First-principles data

amorphous SiO2 with 4.1 OH per nm², reaction nPrCOOH → C4H7O2* + H* (by O-H scission, opening one of the surface's Si-O bonds; nPrCOOH = butanoic acid), 1.45 nm² cell, gas at 10 Pa; transition-state theory on HSE06-D3(BJ)//r²SCAN+rVV10 (remark: r2SCAN+rVV10 missed its lab check on sticking probabilities; one patch of a glass that a learned potential made; the slab has a lower form; with estimated vibrations); common logarithm of the forward reaction rate coefficient (per second, from the adsorbed state) at 250 °C 0.7